Simulation summary

Formula  Symmetry  Theory  L*  CIE a*  CIELAB b*  C* value in CIELAB color space
Ti2PtAuAl2  P-6m2  r2SCAN  77  0.00  6  6